Simulation summary

[one-shot HSE06 on r2SCAN+rVV10 orbitals and geometries] unsupported (100) nanosheet comprising 6 cationic layers of orthorhombic Pca21-Hf₀.₅Zr₀.₅O₂, polarization along c, layer-ordered Hf/Zr, 1×2 surface cell, clean faces, 1 Ba on Hf sites and 1 O vacancy per 51 Å², dopants in the surface cation layer on the side whose vacuum level was lower in the undoped film (remark: not checked against measurements; the k-mesh can miss a band edge): ionisation energy at the face with the higher vacuum level before doping = 8.36 eV, surface ionization energy, face with the lower undoped-film vacuum level = 6.32 eV, electron affinity at the face with the higher vacuum level before doping = 3.87 eV, electron affinity at the face with the lower vacuum level before doping = 1.83 eV, theoretical Eg (counting any surface states) = 4.5 eV
[r2SCAN+rVV10] a free-standing (111) film of 2 cation layers cut from non-polar orthorhombic (Pbcn) Hf0.5Zr0.5O2, indexed on a 4.9 × 5.7 × 5.2 Å cell, Hf and Zr in alternate planes, bare (remark: the same calculation in HSE06 missed its lab check; it may have no barrier to the lower form; only metastable; the k-mesh can miss a band edge): IE from the bulk valence band edge (higher-E_vac face) = 7.57 eV, ionization energy from the bulk VBM at the surface with the lower vacuum level = 7.35 eV
[one-shot HSE06 on r2SCAN+rVV10 orbitals and geometries] unsupported 8-cation-layer ZrO₂ (210) slab cleaved from the antipolar Pbca phase, reference cell for hkl: 10.1 × 5.3 × 5.1 Å, adsorbate loading per face: 3 H₂O per 74 Å² (remark: this method missed its lab check; sensitive to the arrangement of H; the k-mesh can miss a band edge): average bulk-referenced IP of the two surfaces = 7.36 eV